According to BEEF-vdW on rev-vdW-DF2 geometries, an ordered monolayer of the thiol C6H6S (R-SH → RS* + ½ H2, R = phenyl) on pristine (111) facet of Pd (remark: this kind of calculation missed its lab check; r2SCAN+rVV10's magnetism here may be an artefact) has a most favourable monolayer density in terms of energy per molecule (of 3.81, 4.36 and 5.09) of 3.81 molecules/nm².